DFT results

PBEsol gives IrFe4Ru4 [I4/mmm] a magnetization M of 0.57 Bohr magnetons per atom.